Formula, Symmetry, Theory, Remark, Formation energy [eV per atom]
Sr3Mg3N4, P2/m, PBEsol, doubtful: it includes the strain energy of another functional's geometry, -0.6
Ba2PSbS6, Fm-3m, revPBE+D3(BJ), doubtful: it includes the strain energy of another functional's geometry, -1.0
La3Mn8B6, No. 69, PBE, -, -0.2
SnGe2O6, No. 5, PBE, doubtful: it includes the strain energy of another functional's geometry, -1.5
In2Ga2NAs3, No. 160, r²SCAN+SOC, doubtful: it includes the strain energy of another functional's geometry, -0.2
Er3Ni6Al2, No. 229, PBE, -, -0.6
Na2FBr, No. 59, PET-MAD-S 1.6 (machine-learned potential), -, -2.3
Nb2WMoTe8, Pmm2, r²SCAN, doubtful: it includes the strain energy of another functional's geometry, -0.3